DFT results

r2SCAN meta-GGA gives amorphous Fe0.56Ni0.27B0.17 alloy (remark: a learned potential made the glass) a mass per unit volume of 7.714 g/cc, a CN_avg of 12.105, a mean bond length ⟨d⟩ of 2.469 Å and a formation energy relative to the pure elements of 0.015 eV per atom.
r2SCAN+rVV10 gives a-Al0.48Li0.35Si0.17O1.235 (remark: a learned potential made the glass) a mass per unit volume of 2.602 g/cc, an elastic modulus of 100.288 GPa, a mean cation coordination number of 4.047, a mean bond length ⟨d⟩ of 1.827 Å and a formation energy relative to the pure elements of -2.964 eV per atom.
r2SCAN+rVV10 gives amorphous Ta72Zr23Nb5 oxide (remark: a learned potential made the glass) a volumetric mass density of 6.88 g/cc.
r2SCAN+rVV10 predicts that a-Ge0.13Te0.38Se0.49 (remark: a learned potential made the glass) has a mass per unit volume of 4.902 g/cc, an elastic modulus of 16.438 GPa, a CN_avg of 2.340, a mean bond length ⟨d⟩ of 2.533 Å and a formation energy relative to the pure elements of -0.017 eV per atom.
r2SCAN+rVV10 gives a-Ti0.61Hf0.32Al0.07O1.965 (remark: a learned potential made the glass) a mass per unit volume of 5.861 g/cc, an elastic modulus of 131.939 GPa, a mean cation coordination number of 5.882, a mean bond length ⟨d⟩ of 1.996 Å and a formation energy relative to the pure elements of -3.431 eV per atom.
r2SCAN meta-GGA gives amorphous Zr0.67W0.21Si0.12 alloy (remark: a learned potential made the glass) a mass per unit volume of 8.342 g/cc, a CN_avg of 12.277, a mean bond length ⟨d⟩ of 3.083 Å and a formation energy relative to the pure elements of -0.050 eV per atom.
r2SCAN+rVV10 gives amorphous Ge28S56Se16 (remark: a learned potential made the glass) a volumetric mass density of 2.88 g/cc.
r2SCAN+rVV10 predicts that a-SiMgOxNy (Si:Mg = 80:20, O:N = 20:80) (remark: a learned potential made the glass) has a mass per unit volume of 2.959 g/cc, an elastic modulus of 204.778 GPa, a mean cation coordination number of 4.144, a mean bond length ⟨d⟩ of 1.817 Å and a formation energy relative to the pure elements of -1.461 eV per atom.
r2SCAN+rVV10 gives a-Ge0.15As0.29Te0.1S0.46 (remark: a learned potential made the glass) a volumetric mass density of 3.54 g/cc.
r2SCAN meta-GGA predicts that amorphous Co–Fe–B alloy (60 at.% Co, 30 at.% Fe and 10 at.% B) (remark: a learned potential made the glass) has a volumetric mass density of 8.23 g/cc.
r2SCAN+rVV10 predicts that amorphous Si71Al23B6 oxide (remark: a learned potential made the glass) has a mass per unit volume of 2.312 g/cc, an elastic modulus of 72.174 GPa, a mean cation coordination number of 3.995, a mean bond length ⟨d⟩ of 1.642 Å and a formation energy relative to the pure elements of -2.960 eV per atom.
r2SCAN+rVV10 predicts that a-Ge0.15Te0.75Se0.1 (remark: a learned potential made the glass) has a mass per unit volume of 5.403 g/cc, an elastic modulus of 18.530 GPa, a CN_avg of 2.467, a mean bond length ⟨d⟩ of 2.704 Å and a formation energy relative to the pure elements of 0.060 eV per atom.
a learned potential gives a-Si0.19Sb0.2Se0.396S0.214 a density (d) of 3.591 g/cc, a number of atoms per unit volume of 31.872 atoms/nm³ and a ⟨CN⟩ of 2.629.
r2SCAN+rVV10 predicts that amorphous Si44Al27B21P8 oxide (remark: a learned potential made the glass) has a mass per unit volume of 2.339 g/cc, an elastic modulus of 64.924 GPa, a mean cation coordination number of 3.837, a mean bond length ⟨d⟩ of 1.615 Å and a formation energy relative to the pure elements of -2.877 eV per atom.
r2SCAN+rVV10 predicts that a-Ge0.35S0.65 (remark: a learned potential made the glass) has a mass per unit volume of 2.768 g/cc, an elastic modulus of 18.637 GPa, a CN_avg of 2.667, a mean bond length ⟨d⟩ of 2.239 Å and a formation energy relative to the pure elements of -0.278 eV per atom.
r2SCAN+rVV10 predicts that a-Sn0.46Hf0.3Zn0.14In0.1O1.81 (remark: a learned potential made the glass) has a mass per unit volume of 7.391 g/cc, an elastic modulus of 122.793 GPa, a mean cation coordination number of 5.771, a mean bond length ⟨d⟩ of 2.079 Å and a formation energy relative to the pure elements of -2.347 eV per atom.
a learned potential predicts that amorphous Si82Al18 oxide has a density (d) of 2.248 g/cc, a number of atoms per unit volume of 67.419 atoms/nm³ and a mean cation coordination number of 4.015.
r2SCAN+rVV10 predicts that amorphous Ge49Te33Se18 (remark: a learned potential made the glass) has a volumetric mass density of 5.27 g/cc.
r2SCAN+rVV10 gives a-SiAlOxNy (Si:Al = 72:28, O:N = 63:37) (remark: a learned potential made the glass) a volumetric mass density of 2.74 g/cc.
r2SCAN+rVV10 predicts that amorphous Zr54Si46 oxynitride with 13% N (remark: a learned potential made the glass) has a mass per unit volume of 4.129 g/cc, an elastic modulus of 106.030 GPa, a mean cation coordination number of 5.108, a mean bond length ⟨d⟩ of 1.955 Å and a formation energy relative to the pure elements of -3.029 eV per atom.
r2SCAN+rVV10 gives a-Hf0.59La0.32Sr0.09O1.75 (remark: a learned potential made the glass) a volumetric mass density of 7.80 g/cc.
a learned potential predicts that a-Ge0.36Sb0.18Te0.207Se0.253 has a density (d) of 5.218 g/cc, a number of atoms per unit volume of 33.266 atoms/nm³ and a ⟨CN⟩ of 3.067.
r2SCAN+rVV10 gives a-In0.61Zn0.28Sn0.11O1.42 (remark: a learned potential made the glass) a volumetric mass density of 6.60 g/cc.
r2SCAN+rVV10 predicts that amorphous Ge27Sb10Se34Te29 (remark: a learned potential made the glass) has a mass per unit volume of 4.996 g/cc, an elastic modulus of 19.062 GPa, a CN_avg of 2.673, a mean bond length ⟨d⟩ of 2.574 Å and a formation energy relative to the pure elements of -0.079 eV per atom.
r2SCAN+rVV10 predicts that amorphous P15Se55Te30 (remark: a learned potential made the glass) has a mass per unit volume of 4.549 g/cc, an elastic modulus of 16.295 GPa, a CN_avg of 2.270, a mean bond length ⟨d⟩ of 2.475 Å and a formation energy relative to the pure elements of 0.066 eV per atom.
r2SCAN+rVV10 predicts that a-Ta0.68Si0.32O2.34 (remark: a learned potential made the glass) has a mass per unit volume of 5.801 g/cc, an elastic modulus of 81.403 GPa, a mean cation coordination number of 5.056, a mean bond length ⟨d⟩ of 1.859 Å and a formation energy relative to the pure elements of -2.991 eV per atom.
r2SCAN meta-GGA predicts that amorphous Fe77B9Ta9Si5 (remark: a learned potential made the glass) has a mass per unit volume of 8.626 g/cc, a CN_avg of 12.35, a mean bond length ⟨d⟩ of 2.566 Å and a formation energy relative to the pure elements of 0.042 eV per atom.
r2SCAN+rVV10 predicts that a-Ge0.5As0.17Te0.09Se0.24 (remark: a learned potential made the glass) has a volumetric mass density of 4.98 g/cc.
r2SCAN+rVV10 gives a-SiBOxNy (Si:B = 56:44, O:N = 46:54) (remark: a learned potential made the glass) a mass per unit volume of 2.563 g/cc, an elastic modulus of 154.376 GPa, a mean cation coordination number of 3.567, a mean bond length ⟨d⟩ of 1.598 Å and a formation energy relative to the pure elements of -1.736 eV per atom.
r2SCAN+rVV10 predicts that a-La0.9Zr0.1O1.55 (remark: a learned potential made the glass) has a volumetric mass density of 6.06 g/cc.
r2SCAN+rVV10 gives amorphous Zr84Al16 oxide (remark: a learned potential made the glass) a volumetric mass density of 5.16 g/cc.
r2SCAN+rVV10 gives a-In0.13Ge0.49Te0.38 (remark: a learned potential made the glass) a mass per unit volume of 5.672 g/cc, an elastic modulus of 40.501 GPa, a CN_avg of 3.413, a mean bond length ⟨d⟩ of 2.690 Å and a formation energy relative to the pure elements of 0.000 eV per atom.